Crystal & Symmetry & Theory & Elastic constant C44 [GPa] & Poisson's ratio (Hill average) & Longitudinal speed of sound in a polycrystal [km/s] & Transverse speed of sound in a polycrystal [km/s] & Elastic Debye temperature [K] \\
\hline
TiMoRu3Co3 & P4mm, tetragonal & MACE-MPA-0 (machine-learned potential) & 135.4 & 0.309 & 6.045 & 3.178 & 449.0 \\